## amorphous gallium-zinc oxide (5:1 Ga:Zn), O atom (neighbours Ga at 1.83 Å (which has 4 O), Ga at 1.84 Å (5 O), Zn at 2.03 Å (5 O)), defect-free, quenched sample 4, rearranged to a lower form, 1 eV broadening, energy scale calibrated to ZnO's measured peak
r2SCAN with a full core hole results
remark: not checked against measurements; a learned potential made the glass
σ_peak (O K-edge absorption, 1st of 3 peaks): 1.27 Mb
oxygen K-edge photoabsorption cross section at peak 2 of 3: 0.89 Mb
oxygen K-edge X-ray absorption cross section at peak 3 of 3: 0.95 Mb

## amorphous indium-zinc oxide (1:5 In:Zn), O atom (neighbours Zn at 1.96 Å (which has 4 O), Zn at 1.96 Å (4 O), Zn at 2.00 Å (4 O), Zn at 2.08 Å (5 O)), defect-free, quenched sample 5, 1 eV broadening, energy scale calibrated to ZnO's measured peak
r2SCAN with half a core hole results
remark: not checked against measurements; a learned potential made the glass
σ_peak (O K-edge absorption, 1st of 2 peaks): 1.43 Mb
oxygen K-edge photoabsorption cross section at peak 2 of 2: 0.62 Mb

## amorphous gallium-zinc oxide (1:2 Ga:Zn), O atom (neighbours Ga at 1.87 Å (which has 4 O), Zn at 1.98 Å (4 O), Zn at 2.00 Å (4 O), Zn at 2.09 Å (4 O)), defect-free, quenched sample 2, 1 eV broadening, energy scale calibrated to ZnO's measured peak
r2SCAN with half a core hole results
remark: not checked against measurements; a learned potential made the glass
X-ray absorption cross section at the single peak of the oxygen K edge: 1.61 Mb

## amorphous oxide with a metal composition of In:Ga:Zn = 3:1:1, mean spectrum of 8 random O atoms, defect-free, quenched sample 5, 1 eV broadening, energy scale calibrated to ZnO's measured peak
r2SCAN with a full core hole results
remark: not checked against measurements; a learned potential made the glass
σ_peak (O K-edge absorption, 1st of 2 peaks): 0.96 Mb
oxygen K-edge photoabsorption cross section at peak 2 of 2: 0.78 Mb

## amorphous In-Ga oxide (In:Ga = 1:1), O atom (of a hydroxyl; neighbours Ga at 1.92 Å (which has 4 O), Ga at 1.98 Å (4 O); H at 0.977 Å; 0.98 Å from the defect) at interstitial H (charge +1; as a hydroxyl; nearest metals Ga at 2.4 Å, Ga at 2.5 Å, Ga at 2.5 Å, Ga at 2.6 Å and In at 3.2 Å), 1 eV broadening, energy scale calibrated to ZnO's measured peak
LAK with a full core hole on r2SCAN geometries results
remark: not checked against measurements; a learned potential made the glass
σ_peak (O K-edge absorption, 1st of 2 peaks): 1.78 Mb
oxygen K-edge photoabsorption cross section at peak 2 of 2: 1.13 Mb

## amorphous In-Ga-Zn oxide (In:Ga:Zn = 2:3:1), O atom (neighbours Ga at 1.84 Å (which has 5 O), Ga at 1.85 Å (4 O), In at 2.07 Å (6 O)), defect-free, quenched sample 6, 1 eV broadening, energy scale calibrated to ZnO's measured peak
LAK with a full core hole on r2SCAN geometries results
remark: not checked against measurements; a learned potential made the glass
σ_peak (O K-edge absorption, 1st of 4 peaks): 0.82 Mb
oxygen K-edge photoabsorption cross section at peak 2 of 4: 0.85 Mb
oxygen K-edge X-ray absorption cross section at peak 3 of 4: 0.94 Mb
absolute height of the 4th of 4 oxygen K-edge XAS peaks: 0.62 Mb

## amorphous oxide with a metal composition of In:Ga:Zn = 2:1:1, O atom (neighbours In at 2.05 Å (which has 5 O), In at 2.12 Å (5 O), In at 2.13 Å (6 O)), defect-free, quenched sample 6, 1 eV broadening, energy scale calibrated to ZnO's measured peak
LAK with a full core hole on r2SCAN geometries results
remark: not checked against measurements; a learned potential made the glass
σ_peak (O K-edge absorption, 1st of 4 peaks): 0.98 Mb
oxygen K-edge photoabsorption cross section at peak 2 of 4: 0.82 Mb
oxygen K-edge X-ray absorption cross section at peak 3 of 4: 0.59 Mb
absolute height of the 4th of 4 oxygen K-edge XAS peaks: 0.31 Mb

## amorphous oxide with a metal composition of In:Ga:Zn = 3:1:2, O atom (neighbours Ga at 1.88 Å (which has 4 O), Zn at 1.94 Å (4 O), In at 2.13 Å (5 O), In at 2.39 Å (6 O)), defect-free, quenched sample 5, 1 eV broadening, energy scale calibrated to ZnO's measured peak
LAK with a full core hole on r2SCAN geometries results
remark: not checked against measurements; a learned potential made the glass
σ_peak (O K-edge absorption, 1st of 2 peaks): 1.14 Mb
oxygen K-edge photoabsorption cross section at peak 2 of 2: 0.80 Mb

## amorphous oxide with a metal composition of In:Ga:Zn = 2:2:1, O atom (neighbours Ga at 1.83 Å (which has 4 O), Zn at 1.92 Å (4 O), In at 2.07 Å (5 O)), defect-free, quenched sample 7, 1 eV broadening, energy scale calibrated to ZnO's measured peak
LAK with a full core hole on r2SCAN geometries results
remark: not checked against measurements; a learned potential made the glass
σ_peak (O K-edge absorption, 1st of 2 peaks): 0.99 Mb
oxygen K-edge photoabsorption cross section at peak 2 of 2: 0.47 Mb

## amorphous In-Ga oxide (In:Ga = 2:1), O atom (neighbours Ga at 1.80 Å (which has 4 O), In at 2.05 Å (6 O), In at 2.11 Å (6 O)), defect-free, quenched sample 1, rearranged to a lower form, 1 eV broadening, energy scale calibrated to ZnO's measured peak
r2SCAN with half a core hole results
remark: not checked against measurements; a learned potential made the glass
σ_peak (O K-edge absorption, 1st of 2 peaks): 1.04 Mb
oxygen K-edge photoabsorption cross section at peak 2 of 2: 1.11 Mb

## amorphous In-Ga oxide (In:Ga = 1:5), O atom (neighbours Ga at 1.83 Å (which has 4 O), Ga at 1.90 Å (5 O), In at 2.11 Å (6 O)), defect-free, quenched sample 5, 1 eV broadening, energy scale calibrated to ZnO's measured peak
r2SCAN with half a core hole results
remark: not checked against measurements; a learned potential made the glass
σ_peak (O K-edge absorption, 1st of 3 peaks): 0.88 Mb
oxygen K-edge photoabsorption cross section at peak 2 of 3: 1.06 Mb
oxygen K-edge X-ray absorption cross section at peak 3 of 3: 0.55 Mb

## amorphous oxide with a metal composition of In:Ga:Zn = 1:4:1, O atom (neighbours Ga at 1.82 Å (which has 4 O), Zn at 1.93 Å (3 O), In at 2.11 Å (6 O)), defect-free, quenched sample 4, 1 eV broadening, energy scale calibrated to ZnO's measured peak
LAK with a full core hole on r2SCAN geometries results
remark: not checked against measurements; a learned potential made the glass
σ_peak (O K-edge absorption, 1st of 3 peaks): 1.08 Mb
oxygen K-edge photoabsorption cross section at peak 2 of 3: 0.74 Mb
oxygen K-edge X-ray absorption cross section at peak 3 of 3: 0.40 Mb

## amorphous Ga-Zn oxide (Ga:Zn = 1:5), O atom (neighbours Ga at 1.87 Å (which has 5 O), Zn at 1.91 Å (4 O), Zn at 1.96 Å (4 O)), defect-free, quenched sample 1, 1 eV broadening, energy scale calibrated to ZnO's measured peak
r2SCAN with a full core hole results
remark: not checked against measurements; a learned potential made the glass
X-ray absorption cross section at the single peak of the oxygen K edge: 1.24 Mb

## amorphous phase of InGaZnO4 (3 K/ps quench), O atom (neighbours Ga at 1.85 Å (which has 4 O), In at 2.02 Å (5 O), In at 2.13 Å (5 O)), defect-free, quenched sample 8, 1 eV broadening, energy scale calibrated to ZnO's measured peak
r2SCAN with a full core hole results
remark: not checked against measurements; a learned potential made the glass
σ_peak (O K-edge absorption, 1st of 2 peaks): 1.06 Mb
oxygen K-edge photoabsorption cross section at peak 2 of 2: 0.93 Mb

## amorphous In-Ga-Zn oxide (In:Ga:Zn = 4:2:3), O atom (neighbours In at 2.10 Å (which has 5 O), In at 2.15 Å (5 O), In at 2.21 Å (5 O), In at 2.52 Å (6 O); 2.56 Å from the defect) at an O vacancy (charge 0; the missing O was bonded to 3 In; nearest metals In at 1.5 Å, In at 2.1 Å, In at 2.5 Å, Zn at 2.8 Å and Zn at 3.3 Å), 1 eV broadening, energy scale calibrated to ZnO's measured peak
r2SCAN with half a core hole results
remark: not checked against measurements; a learned potential made the glass
σ_peak (O K-edge absorption, 1st of 4 peaks): 0.73 Mb
oxygen K-edge photoabsorption cross section at peak 2 of 4: 0.80 Mb
oxygen K-edge X-ray absorption cross section at peak 3 of 4: 0.77 Mb
absolute height of the 4th of 4 oxygen K-edge XAS peaks: 0.47 Mb

## amorphous oxide with a metal composition of In:Ga:Zn = 5:1:6, O atom (neighbours Zn at 1.88 Å (which has 3 O), In at 2.06 Å (4 O), In at 2.12 Å (5 O); 2.43 Å from the defect) at an O vacancy (charge +2; the missing O was bonded to 3 In and 1 Ga; nearest metals In at 2.4 Å, In at 2.5 Å, Ga at 2.6 Å, In at 2.8 Å and Zn at 3.4 Å), 1 eV broadening, energy scale calibrated to ZnO's measured peak
r2SCAN with a full core hole results
remark: not checked against measurements; a learned potential made the glass
σ_peak (O K-edge absorption, 1st of 4 peaks): 1.06 Mb
oxygen K-edge photoabsorption cross section at peak 2 of 4: 0.64 Mb
oxygen K-edge X-ray absorption cross section at peak 3 of 4: 0.41 Mb
absolute height of the 4th of 4 oxygen K-edge XAS peaks: 0.47 Mb